compound, space group, functional, remark, mixing energy relative to HgS and CdS in the P3221 structure [meV per atom]
CdHgS2, C2, optB88-vdW, doubtful: it includes the strain energy of another functional's geometry, 15.34